DFT results

crystal, case, functional, result
cubic lanthanum trihydride, [110] axis strained uniaxially by +1%, MACE-MPA-0 (machine-learned potential), "energy relative to the unstrained cell 0.390 meV/atom; uniaxial stress, positive in tension 1.161 GPa"
indium monosulfide (InS), "sheet, strained +1.5% along both in-plane axes", PBEsol, "energy relative to the unstrained cell 3.381 meV/atom; mean in-plane stress, positive in tension 1.148 N/m"